{"formula": "TbNiGa4", "sg": "Cmcm", "case": "(112) surface, no spin", "xc": "r2SCAN meta-GGA", "surface energy per unit area [J m⁻²]": 1.1}
{"formula": "MgIn2S4", "sg": "Imma", "case": "(013) surface", "xc": "DFT-LDA", "surface energy per unit area [J m⁻²]": 0.7}
{"formula": "DyPd2Ga", "sg": "#62", "case": "(101) slab", "xc": "r2SCAN meta-GGA", "adsorption energy of intact H2S (r²SCAN) [eV]": -0.87}
{"formula": "distrontium germanide", "sg": "#225", "xc": "r2SCAN meta-GGA", "crystal density [g/cm3]": 3.68, "decomposition energy (negative if stable) [meV atom⁻¹]": 7, "cohesion energy [eV/atom]": 3.13}